Simulation summary

| Crystal | Symmetry | System | Theory | Remark | Result |
|---|---|---|---|---|---|
| SnTaS3Se | - | 2D sheet, ε_biax = +2% in plane | MS2 | doubtful | work function Φ 5.5 eV |
| TaScO4 | #65 | - | SevenNet-l3i5 (machine-learned potential) | - | minimum optical phonon frequency ω_min at the Γ point (imaginary modes negative) 13.68 cm-1 |
| SnMg6As | #38 | - | DFT (PBEsol) | - | volume per atom 22 Å³ per atom |
| TaTiSiGe | #25 | (010) biaxial strain, ε = -0.8% | DFT (PBEsol) | - | volume per atom 15 Å³ per atom |